DFT results

Formula; Space group; Case; Theory; Remark; Result
SbSeCl; No. 166; freestanding sheet, 3L; TASK; doubtful; electron affinity 4.72 eV
ScAl2Si; No. 123; Ni substitutional on Al, site fraction 1/16; LDA; doubtful: it includes the strain energy of another functional's geometry; substitution energy -0.77 eV
BaCa2MgSe4; No. 63; -; PBEsol; -; "theoretical widest gap near the Fermi level 1.776 eV; theoretical gap between filled and empty levels 1.776 eV"
Hf2PdAu3; No. 99; Ti substitutional on Hf (next to 9 Au and 1 Pd), site fraction 1/8; r²SCAN; -; density of states within about 0.4 eV of the Fermi level 0.330 states/eV per atom
Ni2SnAs; Pmmn; (001) surface, 6.5 Å film; mBEEF; doubtful; work function 4.09 eV
(010)-oriented Y3Sc7 surface; No. 12; 4.7 Å thick; HISS; -; density of states within about 0.2 eV of the Fermi level 1.189 states/eV per atom
ordered Mg0.5Cd0.5Te; No. 8; Sb substitutional on Cd (site 1 of 2), site fraction 1/12; r²SCAN+rVV10; -; "net spin moment of the cell 1 μB; largest spin moment on one atom 0.419 μB"
ordered SrHf0.75Zr0.25O3; No. 2; As substitutional on O (site 6 of 6), site fraction 1/24; PBEsol; doubtful: two programs disagree under PBEsol; substitution energy 8.29 eV